Within HSE12s, CdCu2SiS4 (space group Pc, no. 7) is found to have an average electron effective mass of 0.24 m_0.
HfSc2MgO6 (space group R-3, no. 148) was studied in PBEsol, where its average electron effective mass equals 2.50 m_0.
Within r2SCAN, InCaSiH (space group P3m1, no. 156) is found to have an average electron effective mass of 0.26 m_0.
Within LDA, In5P4As (space group Imm2, no. 44) is found to have an average electron effective mass of 0.03 m_0.
SnCaTeO6 (space group P312, no. 149) was studied in TPSS, where its average electron effective mass equals 0.42 m_0.
Within r2SCAN, AlCdAgSe3 (space group Cm, no. 8) is found to have an average electron effective mass of 0.13 m_0.
Na2LaBiS4 (space group P2/m) was studied in LDA (remark: doubtful), where its average electron effective mass equals 0.38 m_0.
Within PBEsol, BiTlF4 (space group R-3m, no. 166) is found to have an average electron effective mass of 0.56 m_0.
Cd3Ga3As3SeS2 (space group Cm) was studied in r2SCAN, where its average electron effective mass equals 0.06 m_0.
Within r²SCAN+rVV10, Zn2Pb3S5 (space group R3m, no. 160) is found to have an average electron effective mass of 0.45 m_0.
Within LDA, Al4AsSb3 (space group Amm2, no. 38) is found to have an average electron effective mass of 0.09 m_0.
V2LuYO8 (space group I-4, no. 82) was studied in r2SCAN, where its average electron effective mass equals 2.66 m_0.
HfBa2Se4 (space group I4/mmm, no. 139) was studied in PBEsol+D3(BJ), where its average electron effective mass equals 0.17 m_0.
Within r2SCAN, RbTlO2 (space group R3m) is found to have an average electron effective mass of 0.31 m_0.
Within r2SCAN, Zn5Se4Te (space group R3m, no. 160) is found to have an average electron effective mass of 0.12 m_0.
Within PBEsol, SrLiP (space group P4/nmm, no. 129) is found to have an average electron effective mass of 0.18 m_0.
Within PBEsol, RhNaTl2F6 (space group Fm-3m, no. 225) is found to have an average electron effective mass of 0.84 m_0.
Within SCAN, SrGe2S3 (space group P-3m1) is found to have an average electron effective mass of 0.26 m_0.
Within r2SCAN, Mg7S3SeTe3 (space group R3m, no. 160) is found to have an average electron effective mass of 0.27 m_0.
Within TASK, RbMgAgTe2 (space group I-4m2) is found to have an average electron effective mass of 0.26 m_0.
Within r2SCAN, Zn4SSe2Te (space group R3m, no. 160) is found to have an average electron effective mass of 0.14 m_0.
Be2HgCd3Te6 (space group P3m1, no. 156) was studied in r2SCAN, where its average electron effective mass equals 0.11 m_0.
Within WC, WHfK2O6 (space group Fm-3m, no. 225) (remark: doubtful) is found to have an average electron effective mass of 0.46 m_0.
Within LDA, KBO2 (space group C2/m, no. 12) is found to have an average electron effective mass of 0.54 m_0.